crystal  case  method  remark  result
Mo((CH3)3CN)2(N(CH3)2)2(NH2) adsorbed on Mo/N-terminated β-Mo2N(001)  -  rev-vdW-DF2  this method missed its lab check  formation energy (against Mo(s), CH4(g), NH3(g) and H2(g)) 5.18 eV
interstitial oxygen in amorphous InGaZnO₄ quenched at 270 K/ps  at a site where it rests at charge 0 as a peroxide ion, with O bonded to Ga at 1.90 Å, Ga at 2.04 Å, and O bonded to In at 2.31 Å, Zn at 2.31 Å, In at 2.63 Å, Fermi level at the conduction band minimum, against ½O2  r²SCAN  a learned potential made the glass; not checked against measurements, and a related check on crystals missed; a single hole may be bound too weakly; one site in one model  formation energy (charge -1) 0.07 eV
BH₂ on Ni(111)  -  rev-vdW-DF2  this method missed its lab check  formation energy (against BH3(g) and H2(g)) -1.81 eV
N on O's site in amorphous In-Ga-Zn oxide (In:Ga:Zn = 1:1:2)  at an O site originally bonded to Zn at 1.93 Å, Zn at 2.01 Å, In at 2.08 Å, Zn at 2.11 Å, Fermi level at the conduction band minimum, against ½N2 and ½O2  DD-PBE0  a learned potential made the glass; not checked against measurements, and a related check on crystals missed; a single hole may be bound too weakly; one site in one model  formation energy (charge 0) 4.70 eV
an interstitial N2 molecule in amorphous In-Zn oxide (In:Zn = 1:1)  at a site beside a void where it rests at charge 0 as an N2 molecule, with N bonded to no metal, and N bonded to no metal, Fermi level at the conduction band minimum, against N2 gas  HISS  a learned potential made the glass; not checked against measurements; without dispersion; one site in one model  formation energy (charge 0) 1.01 eV
CCHC(ads) on O-precovered Rh(211) with an O areal density of 19.7 × 10^14 cm⁻²  lateral cell area: 1.07 nm²  rev-vdW-DF2  this method missed its lab check on clean surfaces; the surface itself rearranges; the layer rearranges into a higher form than its reference, and a lower one may exist; may include a further rebuilding of the surface  formation energy (against CH4(g) and H2(g)) 5.63 eV; change in adsorption energy from the clean surface (positive if weaker) 2.32 eV
atomic Si adsorbed on Si-terminated HfSi(210) (axes b < c < a)  -  rev-vdW-DF2  this method missed its lab check  formation energy (against SiH4(g) and H2(g)) -0.09 eV
SiN(C(CH3)(NCH(CH3)2))(CH(CH3)2) adsorbed on Ni/Si-terminated NiSi(111)  -  RPBE//rev-vdW-DF2  the same calculation in rev-vdW-DF2 missed its lab check  formation energy (against CH4(g), NH3(g), SiH4(g) and H2(g)) 7.55 eV